DFT results

DFT-PBEsol predicts that carbon interfacial diffusion at the coincidence-lattice interface of Cu(111) against Ru(0001) (near-coincidence match 13:12, rotated through 16.1°, Ru layer strained in plane by -2.7% and -2.7%) (remark: the same calculation in r2SCAN missed its lab check; an idealized interface; metastable, as the host can rebuild around the defect) has a substitutional carbon energy relative to the most stable carbon state there of 1.05 eV.